When Sc5SiSe2S3 [C2/m] is calculated with OFR2 (remark: doubtful: it includes the strain energy of another functional's geometry), the ΔE_mix vs. C2/m Sc5SiSe5 and C2/m Sc5SiS5 is 11.51 meV/atom.